Simulation summary

compound; symmetry; theory; remark; alloy formation enthalpy from the P4/mmm parent compounds Ba2TiRuO6 and Ca2TiRuO6 [meV/atom]
BaCaTiRuO6; Pmmm; DFT (LDA); doubtful: the cell and its end members may not have kept one structure; 4.307